First-principles data

r2SCAN+rVV10 gives the (100) surface of MnBiS2Br (No. 12) (film thickness 18.7 Å) (remark: not the ground state) an ionization energy of 4.42 eV.
PET-OMat-S (machine-learned potential) gives MgLaRhGe2 (No. 119) an energy of formation of -0.73 eV/atom.
r²SCAN gives V5W4 (No. 139) a lattice constant a of 9.182 Å and a lattice constant c of 9.217 Å.
LDA gives a neutral gallium vacancy (9-fold site) in CaNiGa6 (No. 123) (relative to the pure elements, supercell of 32 atoms) (remark: doubtful: it includes the strain energy of another functional's geometry) a defect formation energy of 1.35 eV.
LDA gives a neutral oxygen vacancy (2-fold site) in NaBi2TaO6 (No. 146) (relative to the pure elements, supercell of 40 atoms) (remark: doubtful: it includes the strain energy of another functional's geometry) a defect formation energy of 5.40 eV.
HSE06 gives the (100) surface of NiSeO3 (No. 62) (film thickness 5.8 Å) (remark: not the ground state) a net moment of 0.40 μB/atom.
HSE06 predicts that substitutional vanadium on the zinc site in zinc blende ZnTe (x_V = 12.5%) (remark: doubtful) has a calculated widest gap near the Fermi level of 0.754 eV and a calculated gap between filled and empty levels of 0.754 eV. In experiments on undoped ZnTe (sphalerite, F-43m), the band gap is 2.25 eV (at Γ).
HSE06 predicts that BaSr2Au3O6 (No. 12) has an energy of formation of -1.23 eV/atom.
PBEsol predicts that Hf3RhAu2Al3 (No. 189) has a density of states within about 0.2 eV of the Fermi level of 0.484 states/eV per atom, a shear modulus (Hill average) of 73.12 GPa, a Young's modulus (Hill average) of 190.4 GPa, an elastic constant C11 of 240.3 GPa, an elastic constant C12 of 105.0 GPa and an elastic constant C13 of 131.5 GPa.
r²SCAN predicts that the (001) surface of CuZn2P2O8 (P-1) (12.3 Å film) has a largest spin moment on one atom of 0.694 μB.
PBEsol gives the (0001) surface of Mg3V2O8 (No. 166) (film thickness 13.7 Å) a calculated band gap of 1.34 eV. As measured, bulk Mg3V2O8 (Cmce) has an optical gap of 3.85 eV (fundamental absorption boundary, optical absorption).
HSE06 predicts that the (11-20) surface of SrHfP2 (No. 160) (film thickness 7.6 Å) (remark: doubtful: it includes the strain energy of another functional's geometry) has a surface energy of 0.93 J/m2.
r2SCAN+SOC gives V substituting for Mo in MoNi5 (P-62m) (1 in 6) a density of states within about 0.4 eV of the Fermi level of 1.094 states/eV per atom.
SOGGA predicts that neutral hydrogen at an interstitial site in ZrCu2Sn (No. 194) (32-site supercell) has a density of states within about 0.4 eV of the Fermi level of 0.371 states/eV per atom.
WC gives La4Y2C3Se3 (No. 12) (remark: doubtful: it includes the strain energy of another functional's geometry) an energy of mixing from Y2CSe and La2CSe in the R-3m structure of 26.35 meV/atom.
PET-MAD-S 1.6 (machine-learned potential) gives Hf2AlC MAX phase an energy of formation of -0.80 eV/atom.
optB86b-vdW gives substitutional antimony on the tellurium site in Pd2MnTe4 (No. 141) (1 out of 16) a density of states within about 0.4 eV of the Fermi level of 0.645 states/eV per atom, a spin polarisation near the Fermi level of -13.54 %, a net spin moment of the cell of 9.881 μB and a largest spin moment on one atom of 2.941 μB.
r2SCAN+SOC predicts that La12Ag2AuZn6Al3 (No. 12) (remark: doubtful: it includes the strain energy of another functional's geometry) has an energy of formation of -0.38 eV/atom.
r2SCAN+rVV10 predicts that the (010) surface of Be2ZnTe3 (Cc) (12.2 Å film) has an electron affinity of 3.26 eV.
r²SCAN gives substitutional mercury on the aluminum site in fluorite-type PtAl2 (No. 225) (1 out of 16) a density of states within about 0.4 eV of the Fermi level of 0.366 states/eV per atom.
r²SCAN predicts that the (001) surface of Pt2Au3Ag2 (No. 12) (film thickness 17.0 Å) has a work function of 4.82 eV.
r2SCAN+SOC predicts that NbSiSe (No. 129) has a density of states within about 0.4 eV of the Fermi level of 0.397 states/eV per atom.
LDA gives the (010) surface of In4AlAs3Sb2 (Cm) (6.5 Å film) an electron affinity of 4.57 eV.
LDA predicts that the (010) surface of Ga3AlN4 (Cm) (4.7 Å film) has an ionization energy of 5.80 eV.